Calculated properties

Formula; Symmetry; Case; Functional; Volume [Å3/atom]
monoclinic AuKPRb; P2₁/m; -; PET-OMat-S (machine-learned potential); 31.3
triclinic As₂OS; P1̄; -; rVV10; 21.2
Al4AsSb3; Amm2; at 3 GPa; PBEsol; 26.4
hexagonal Cu₂Ni; P6̄2m; -; HSE06; 11.5